Simulation summary

Within r²SCAN, CuIn7Ga8Al16O48 (C2) is found to have a shear elastic modulus of 64 GPa and an E-modulus of 164 GPa. Within r²SCAN, LaOsGe3 (I4mm) is found to have a shear elastic modulus of 55 GPa and an E-modulus of 141 GPa. Hg₄BeTe₅ (I-4) was studied in r2SCAN+rVV10, where its shear elastic modulus equals 17 GPa and its E-modulus equals 45 GPa. Y₂MgNi₂ (Cmmm) was studied in r²SCAN, where its shear elastic modulus equals 29 GPa and its E-modulus equals 75 GPa.